{"formula": "NiRe2O8·4H2O", "sg": "P-1", "xc": "r²SCAN+U+rVV10", "electron effective mass m* [mₑ]": 3.70}